Computed values

At the DFT (LDA) level, MnRhCoGa in F$\bar{4}$3m, cubic shows a density of states within about 0.4 eV of the Fermi level of 0.607 states/eV per atom, a spin polarisation near the Fermi level of 70.81 %, a shear modulus (Hill average) of 94.52 GPa, a Young's modulus (Hill average) of 250.2 GPa, an elastic constant C11 of 310.8 GPa and an elastic constant C12 of 199.3 GPa.
According to OFR2, A15 Nb$_{3}$Al in Pm$\bar{3}$n, cubic has a volume of 17.1 Å³ per atom.